formula; space group; system; theory; remark; result
Yb-substituted Pbca HfO2 (antipolar orthorhombic), Yb/(all cations) = 6.25%, compensating O vacancy site fraction = 1.56%; -; stress-free, one quasi-random Hf30Yb2O63 cell; GGA-PBEsol; not checked against measurements; "short lattice constant of the pseudocubic cell 5.004 Å; bpc (apc ≤ bpc ≤ cpc) 5.071 Å; longest pseudocubic axis 5.228 Å"
extra Ru in BPSG doped at 3 B and 2 P per 14 Si; -; mean over cells' lowest sites; PBEsol on r²SCAN geometries; "not checked against measurements; the glass is a bond-switching model"; "charge-state transition level (2+/+) referenced to the VBM 1.37 eV; charge-state transition level (+/0) referenced to the VBM 2.20 eV; charge-state transition level (0/-) referenced to the VBM 3.38 eV"
fluorine-on-oxygen substitutional defect in amorphous indium-gallium-zinc oxide (In:Ga:Zn molar ratio of 10:1:1); -; at an O site originally bonded to In at 2.08 Å, Zn at 2.09 Å, In at 2.11 Å, In at 2.52 Å, Fermi level at the conduction band minimum, against ½F2 and ½O2; DD-PBE0; "a learned potential made the glass; not checked against measurements; one site in one model; may include the glass's own relaxation"; energy required to form the defect in charge state +1 -1.32 eV
one platinum atom on an unsupported GaS monolayer with one sulfur vacancy on the upper side; -; -; rev-vdW-DF2 on r²SCAN+rVV10 geometries; "not checked against measurements; the path crosses beside the opening; a trap on the path costs more to leave"; "crossing barrier from the upper face to the lower face, with the landed adatom as initial state 3.41 eV; activation energy for passing through the sheet from below, starting from the landing site 0.74 eV"
amorphous In-Ga-Zn oxide (In:Ga:Zn = 2:1:2); -; "O atom (bonded to 2 In and 1 Ga; to 2 In, 1 Ga and 1 Zn without the defect; 2.80 Å from the defect) at an O vacancy holding two H (charge 0; as two H on metals; the missing O was bonded to 3 In and 1 Ga; nearest metals Ga at 1.9 Å, In at 2.3 Å, In at 2.6 Å, In at 2.6 Å and Ga at 3.3 Å)"; LAK on r²SCAN geometries; "such values missed their lab check; a learned potential made the glass"; ¹⁷O NMR quadrupolar coupling parameter C_Q 3.24 MHz
substitutional Mo at the Si site 4.2 Å below the Si-terminated (011) surface of MnP-type RhSi; -; axes b < a < c; BEEF-vdW on rescaled rev-vdW-DF2 geometries; "the same calculation in rev-vdW-DF2 missed its lab check on pure metals; a whole plane shifted sideways, so it may depend on the slab's size"; substitution energy of Mo for Si relative to bulk Mo and bulk Si 3.40 eV
reaction RuO(dmbd)* → Ru(dmbd)* + O* on Ru(10-11); -; dmbd: 2,3-dimethylbutadiene; harmonic transition-state theory on optB88-vdW//rev-vdW-DF2; "the same calculation in rev-vdW-DF2 missed its lab check on barriers; the barrier may be far too high, as the path may not begin at the reactant's lowest pose"; "lg(k_fwd/s⁻¹) at 200 °C 10.3; lg(k_fwd/s⁻¹) at 300 °C 10.9; lg(k_fwd/s⁻¹) at 400 °C 11.3; log10 of the reverse rate coefficient in s⁻¹ per surface site at 300 °C, for unit coverages of the reacting species 8.1"
alpha-quartz SiO2; P3221; Mg on Si's site next to a vacancy of O, charge +1, spin 1/2, about C1 symmetry, nucleus: O with 1 Si at 1.57 Å and 1 Mg at 1.80 Å, 3.14 Å from the atom with the most spin; r²SCAN on HSE06 geometries; "HSE06, which gave the structure, may spread the hole too far; in a test radical the isotropic part was over 25% off the all-electron value"; "isotropic hyperfine interaction with the oxygen-17 nucleus -7.13 MHz; ¹⁷O dipolar hyperfine coupling T (A∥ = a_iso + 2T) -11.8 MHz"
(10-10) surface of GaN with one OH bonded to each outermost gallium atom and one H to each outermost nitrogen atom; -; etch step *Ga + *OH + HCl(g) → *Ga-Cl + H2O(g) (HCl turning OH into H2O), 0.99 nm² cell; transition-state theory on RPBE//r²SCAN+rVV10; "not checked against measurements; a higher saddle may lie on the way; the products lie above the transition state; the saddle covers only a later part of the step"; "log₁₀[r(1 Torr, 600 °C)/s⁻¹] for reaction from the gas phase (r per free site) 0.7; barrier-crossing rate constant from the first point on the reaction path at 25 °C, expressed as log10(k/s⁻¹) 6.8"
Hf(NMe2)4 adsorbed on fluorinated anatase TiO2(101), with 5.2 terminal F and 5.2 bridging F per nm²; -; coverage 0.86 per nm², intact; r²SCAN+rVV10; "the gap nearly closes, so it's sensitive to the cell and method; at best metastable, as a reacted form is lower in r2SCAN+rVV10"; "shortest bond length between an Hf atom of the adsorbate and an F atom of the surface 2.16 Å; largest change in Hf–N bond distance upon adsorption 0.111 Å; largest change in C–N bond distance upon adsorption -0.010 Å; largest change in C–H bond distance upon adsorption 0.010 Å"
a free-standing (100) film of 6 cation layers cut from θ (C2/m) Al2O3; -; indexed on a 11.8 × 2.9 × 5.6 Å cell, 2×1 cell, with 2 × (O replaced by 2 F) on each face per 33 Å² cell; r²SCAN+rVV10; not checked against measurements; "mean cation Bader charge QB in cation layer 1 from the surface, averaged over the upper and lower faces 2.52 e; mean cation Bader charge QB in cation layer 2 from the surface, averaged over the upper and lower faces 2.50 e; mean cation Bader charge QB in cation layer 3 from the surface, averaged over the upper and lower faces 2.50 e"
Sc-doped tetragonal (P42/nmc) HfO2 with Sc on 12.5% of cation sites and compensating vacancies on 3.12% of O sites; -; stress-free, one quasi-random Hf28Sc4O62 cell; HSE; "not checked against measurements; the tetragonal cell is distorted, and is tetragonal only on average"; average high-frequency dielectric constant ε∞ 4.37
LaZn4; Cmcm; r2SCAN structure, axes c < a < b; r²SCAN + SOC + Boltzmann transport with a constant mean free path; the same calculation in r2SCAN missed its lab check; "Hall carrier density at 295 K from the absolute value of the average Hall coefficient 6.75 ×10²² cm⁻³; Hall mobility μH at 295 K per nanometer of mean free path 0.538 cm²/Vs"
amorphous InGaZnO4 generated with a cooling rate of 270 K/ps; -; "O atom (bonded to 1 Ga and 3 Zn; to 1 Ga and 2 Zn without the defect; 3.93 Å from the defect) at an O vacancy holding two H (charge +2; as one H on metal and a hydroxyl; the missing O was bonded to 2 In and 1 Ga; nearest metals Ga at 1.8 Å, In at 2.4 Å, Zn at 2.9 Å, In at 3.0 Å and In at 3.7 Å)"; r²SCAN; "not checked against measurements; a learned potential made the glass; without the cell's charged background, about 0.2 eV higher per unit of positive charge; with the core hole its sign may differ"; "ΔEB(O 1s, initial state) with respect to the pristine-film O average -0.03 eV; initial-state oxygen 1s core-electron binding energy minus that of the same atom without the defect 0.69 eV"
In-Ga-Zn oxide (amorphous, 2:2:1 metal atomic ratio); -; "O atom (bonded to 3 In; 3.28 Å from the defect) at interstitial H (charge +1; as a hydroxyl; nearest metals Zn at 2.5 Å, Zn at 2.6 Å, Ga at 2.7 Å, In at 2.7 Å and In at 2.9 Å)"; LAK on r²SCAN geometries; "such values missed their lab check; a learned potential made the glass"; ¹⁷O NMR quadrupolar coupling parameter C_Q 5.15 MHz
gaseous Mo(NH2O)(OH)Br2; -; -; PBE0-D3(BJ)//ωB97X-D3(BJ); the singlet is spin-contaminated, so the true gap may be twice this; singlet–triplet energy difference (singlet minus triplet) 34.7 kJ/mol